Calculated properties

MgMnGe (P4/nmm), (100) slab, 5.8 Å film; vdW-DF-C09; magnetization M: 0.90 μ_B/atom
ordered Na₂NiAl₀.₅Ga₀.₅F₇ (C2/m); PBEsol (remark: not the ground state; doubtful); mh* (harmonic average over directions): 7.654 m_e